intermetallic VNi3 (Pmmn), (100) surface, thickness t = 8.1 Å | HSE06 | workfunction: 4.84 eV
La3BiO7 (lanthanum bismuth oxide) (Cmcm), Ba dopant on a La site (7-fold site), 1-in-12 replacement | r2SCAN | net spin magnetization integrated over the cell: 1 μ_B | largest local magnetic moment (spin contribution): 0.731 μ_B
intermetallic La3Cu (Pnma) | HISS | incompressibility: 33 GPa
SrCuO2 (strontium copper oxide) (Cmcm), Hf dopant on a Cu site, 1-in-8 replacement | HSE06 (remark: doubtful: the cells may differ in a second way, such as a distortion that only some of them made, so their differences needn't come from the stated change) | electronic density of states near the Fermi level (within about 0.4 eV): 0.132 states/eV per atom
Hf4C2SbAs (P-6m2), Nb dopant on a Hf site (site 1 of 2), 1-in-16 replacement | BEEF-vdW | electronic density of states near the Fermi level (within about 0.4 eV): 0.410 states/eV per atom
intermetallic Mg3Sc4Al (P4/mmm), (110) surface, thickness t = 9.9 Å | PBEsol | electronic density of states near the Fermi level (within about 0.2 eV): 1.324 states/eV per atom
MgLaPd2Ge2 (magnesium lanthanum palladium germanide), thin (10-10)-oriented layer, approximately 8 Å thick, indexed in the unit cell of the ordered structure | PBEsol | computed Eg: 0.00 eV
BaSr (P-3m1), (10-10) surface, 14.7 Å film | LDA | workfunction: 2.51 eV
ZrVSb (zirconium vanadium antimonide) (I4/mmm) | PBEsol | lowest optical phonon frequency at Γ (imaginary shown as negative): 94.05 cm-1
Mn3FePt2Ni6 (Pmm2), neutral Ni vacancy (site 3 of 3), 24-atom cell, from the pure elements | PBEsol | E_form: 2.01 eV
La5NO2Se2S2 (C2/m) | SevenNet-0 (machine-learned potential) | arithmetic mean of the Voigt and Reuss shear moduli: 32.82 GPa | Hill Young's modulus EH: 85.05 GPa | frequency of the highest optical mode at Γ in the computed cell: 467.7 cm-1 | excess enthalpy over a mechanical mixture of C2/m La5NO2S4 and C2/m La5NO2Se4: -4.044 meV/atom | ν_VRH: 0.296 | aggregate compressional wave velocity VP: 4.426 km s⁻¹
intermetallic Co5Ni4 (I4/mmm), Fe dopant on a Co site (next to 8 Co and 4 Ni), 1-in-15 replacement | r2SCAN | electronic density of states near the Fermi level (within about 0.4 eV): 0.941 states/eV per atom | near-EF spin polarization: -71.75 % | net spin magnetization integrated over the cell: 36.97 μ_B | largest local magnetic moment (spin contribution): 2.996 μ_B
Hf2ZrS4Se2 (P1) | HSE06+D3(BJ) | computed largest energy gap near the Fermi level: 1.244 eV | computed gap between the highest occupied and lowest unoccupied levels: 1.244 eV
VWGe4 (vanadium tungsten germanide) (P4/mmm), (110) surface, thickness t = 6.9 Å | PBEsol | electronic density of states near the Fermi level (within about 0.2 eV): 0.793 states/eV per atom | near-EF spin polarization: -13.68 % | largest local magnetic moment (spin contribution): 1.116 μ_B
Ca2Sn2AsP (P4mm), (110) surface, thickness t = 8.9 Å | BEEF-vdW (remark: doubtful: the k-mesh, or the interpolation on it, may be too coarse) | workfunction: 3.81 eV
ScPdP (P-62m) | PBEsol | mean atomic volume: 15.4 Å³/atom
ZrNi2Si2 (zirconium nickel silicide) (I4/mmm), Al dopant on a Ni site, 1-in-10 replacement | mBEEF (remark: doubtful: it includes the strain energy of another functional's geometry) | substitution energy E_sub: 0.86 eV
Y2Sc3In3N8 (yttrium scandium indium nitride) (C2/m), P dopant on a N site (site 3 of 5), 1-in-16 replacement | r2SCAN | substitution energy E_sub: 2.58 eV
Ba2Cd2As3 (barium cadmium arsenide) (C2/m), Zn dopant on a Cd site (site 2 of 2), 1-in-12 replacement | AM05 | computed gap between the highest occupied and lowest unoccupied levels: 0.041 eV
wurtzite AlAs, neutral vacant As site, 48-atom host supercell, As-rich regime | TPSS (remark: doubtful: it includes the strain energy of another functional's geometry) | E_form: 4.14 eV
intermetallic Y3NiCu2Al3 (P31m), neutral Cu antisite on the Y site, pure-element reservoirs, 27-atom supercell | r2SCAN+SOC (remark: doubtful: it includes the strain energy of another functional's geometry) | E_form: 2.42 eV
HfNb2P (hafnium niobium phosphide) (Cmcm), (010) surface, thickness t = 14.7 Å | r2SCAN+SOC | electronic density of states near the Fermi level (within about 0.2 eV): 0.622 states/eV per atom
Zr6GeSb2 (P-62m) | r2SCAN-L | electronic density of states near the Fermi level (within about 0.2 eV): 0.410 states/eV per atom
MgAl2SnO6 (magnesium aluminum tin oxide) (R3) | PBEsol | E_form: -2.59 eV per atom